DFT results

r2SCAN+rVV10 predicts that monoclinic ClFrO2Se (P21/m) has a theoretical electronic band gap of 2.37 eV.
r²SCAN gives Zn (R-3m) a volume-normalized absorption cross section of a small nanosphere in water (400–700 nm) of 4.7 μm²/μm³ and a volume-normalized absorption cross section of a small nanosphere in water (700–1350 nm) of 3.9 μm²/μm³.